- SrAu₂SnSe₂S₂ [C2]: HSE06 (remark: doubtful: it includes the strain energy of another functional's geometry) energy relative to the composition-weighted average of SrAu₂SnSe₄ and SrAu₂SnS₄ in their I222 forms -3.002 meV atom⁻¹